Simulation summary

When NaLiSc2Hf4S12 (C2/m) is calculated with DFT (r2SCAN), the shear modulus is 23 GPa and the elastic modulus is 56 GPa. We ran DFT (PBEsol) on RaPdSi (P213) and found that its ΔEf is -0.7 eV/atom. When Cu2AuZn2 (I4/mmm) is calculated with DFT (r2SCAN), the ΔEf is -0.1 eV/atom. We ran r²SCANh on NaAg16Hg6RuSi8O32 (C2) and found that its mass density is 6.96 g/cm^3 and its signed distance to the hull of all other phases (positive above) is 89 meV/atom. When the (111) surface plane of Al2Si2O7 (C2/m) is calculated with DFT (r2SCAN) (remark: perhaps lowered by a distortion), the surface energy σ is 0.7 J m-2. When Hg2CdZnS4 (Pmm2) is calculated with DD-r²SCANH with spin-orbit coupling, the theoretical band-gap energy is 1.4 eV. We ran DFT (r2SCAN) on the (111) surface of Pt3Al (Pm-3m) (remark: on (111), with the saddle 0.12 eV below the gas) and found that its activation barrier Ea for dissociative adsorption of H2O(g) calculated with the r2SCAN functional is 0.00 eV. We ran r²SCAN+U on MnAs2O6 (P63/mcm) and found that its maximum on-site magnetic moment is 4.37 μB, its magnetic polarization J is 0.00 T and its energy of the lowest non-ferromagnetic order relative to the ferromagnetic state is -3 meV per magnetic atom. When Ni3Pd2 (R-3m) is calculated with DFT (r2SCAN), the ΔEf is 0.1 eV/atom. When Ti20S21 (Pmm2) is calculated with r²SCAN+D3, the ΔEf is -1.7 eV/atom. When Sc5PS4 (Immm) is calculated with DFT (r2SCAN), the bulk modulus is 105 GPa. We ran DFT (r2SCAN) on Ba8HfIr4Ta3O24 (Pm-3m) and found that its V/N is 13 Å³ per atom. We ran DD-r²SCANH with spin-orbit coupling on Li3Ba5Ag2Te5F5 (P-4) and found that its theoretical band-gap energy is 3.5 eV. When Sc10C5Sb4HF (P-3m1) is calculated with DFT (r2SCAN), the magnetic moment per atom is 0.0 μ_B/atom. We ran DFT (PBEsol) on Pd3Au2Hg2Cd4 (Cmmm) and found that its mass density is 13.15 g/cm^3 and its electronic density of states at the Fermi level N(EF) is 0.34 per eV per atom. When Na12(CN2)5 (C2/m) is calculated with hybrid DFT (HSE06), the theoretical direct gap Eg^dir is 1.31 eV. Experiment gives Ho2Si2O7 (P21/c) a density of 5.76 g/cm³ (type D (monoclinic), powder, 293 K, pycnometer). We ran DFT (r2SCAN) on Ho2Si2O7 (P21/c) and found that its mass density is 6.65 g/cm^3 and its signed distance to the hull of all other phases (positive above) is 35 meV/atom. We ran r²SCAN+rVV10 on the (103) surface plane of BaLa24As23 (I4/mmm) and found that its surface energy σ is 0.9 J m-2. When BeIn2S4 (I-4) is calculated with r²SCAN+rVV10, the mass density is 3.97 g/cm^3, the signed distance to the hull of all other phases (positive above) is 43 meV/atom and the cohesive energy Ec is 3.93 eV/atom. When the (102) surface plane of CaPd2Ga2 (P4/nmm) is calculated with DFT (r2SCAN), the surface energy σ is 1.1 J m-2. When AlN (Pbam) is calculated with DFT (r2SCAN), the weighted surface energy of the Wulff shape is 2.37 J m-2, the fractional area of the dominant set of symmetry-equivalent faces on the Wulff polyhedron is 19 %, the equilibrium morphology flatness is 1.04, the elongation of the crystal's equilibrium form is 1.17, the sphericity of the equilibrium crystal shape is 0.93 and the formation energy ΔEf for a 5 nm crystallite is -1.401 eV/atom. We ran hybrid DFT (HSE06) on PbB2O4 (Pccn) and found that its theoretical direct gap Eg^dir is 5.06 eV and its theoretical band gap including spin-orbit coupling is 4.40 eV. We ran r²SCAN+rVV10 on CsLi3Ba4As3 (P-6m2) and found that its mass density is 3.86 g/cm^3, its signed distance to the hull of all other phases (positive above) is 24 meV/atom, its cohesive energy Ec is 3.11 eV/atom and its electronic density of states at the Fermi level N(EF) is 0.15 per eV per atom. When Ba3Y2Si3O12 (Ia-3d) is calculated with DFT (r2SCAN), the bulk modulus is 120 GPa. When Mo4NiGe3 (I4/mcm) is calculated with DFT (r2SCAN), the V/N is 14 Å³ per atom. When BaSb2(PO4)4 (R-3) is calculated with r²SCAN+rVV10, the bulk modulus is 57 GPa. In the lab, SnWO4 (phase not stated) shows a formation enthalpy of -1163 kJ/mol, or -2.009 eV/atom (298 K). We ran DFT (r2SCAN) on SnWO4 (Pnma) and found that its ΔEf is -2.0 eV/atom. When KV5Se8 (C2/m) is calculated with DFT (r2SCAN), the theoretical band-gap energy is 0.0 eV. When InS (Pnnm) is calculated with the study of doping limits (r²SCAN, against HSE06's band edges), the p-type doping limit above the VBM is 0.36 eV. We ran r²SCAN+U on Ca7Fe8BTe8O48 (P1) and found that its shear modulus is 43 GPa and its elastic modulus is 112 GPa. Experimentally, SiO2 (phase not stated) has a density of 2.65 g/cm³ (crystalline) and a cohesive energy of 1864.9 kJ/mol (298 K). We ran DFT (r2SCAN) on CHA-type SiO2 and found that its mass density is 1.51 g/cm^3, its signed distance to the hull of all other phases (positive above) is 21 meV/atom and its cohesive energy Ec is 6.45 eV/atom. When the (21-31) surface of Cs6SnO (R3m) is calculated with r²SCAN+rVV10, the surface energy σ is 0.2 J m-2.